Simulation summary

trigonal NaSr₃Nb₆W₃Te₃O₃₆ (P3̄m1) by DFT (r2SCAN) => volume 13.7 Å³ per atom